Calculated properties

At the PET-MAD-S 1.6 (machine-learned potential) level, CuHg2AlTe4 in I-4 shows a mean atomic volume of 31 Å^3/atom.

At the DFT (PBEsol) level, Cs2Sb2STe2Se in P1, No. 1 shows a mean atomic volume of 41 Å^3/atom.

According to r2SCAN meta-GGA, AgAl in Pm, No. 6 has a unit-cell parameter a of 6.786 Å, a lattice parameter b of 2.889 Å, a lattice constant c of 7.090 Å, a crystallographic density Dx of 6.821 g/cc, a mean distance to the closest neighbouring atom of 2.755 Å and a conventional unit cell angle β of 109.1 deg.

At the WC level, L12 Pt3Al (-0.8% isotropic strain within the (110) plane) shows an electronic density of states near the Fermi level (within about 0.2 eV) of 0.657 states/eV per atom and an average Fermi velocity of 3.873 10⁵ m/s.